Calculated properties

Task: estimate the r2SCAN on r2SCAN+rVV10 geometries result for a surface Hf atom (bonded to 6 O, and to Cl of the adsorbate; 1.6 Å below the adsorbate-free surface's top heavy atom; one of 2 alike) beside the adsorbed product of the step O-H* + TaCl5 → O-TaCl4* + HCl on hydroxylated monoclinic HfO2(-111), with 2.3 terminal OH and 2.3 bridging OH per nm² (coverage 0.76 per nm²) (remark: the product may have lower forms).
Answer: Bader charge of Hf (ground state) 2.63 e and Bader charge of Hf (with the core hole, counting its charge) 2.76 e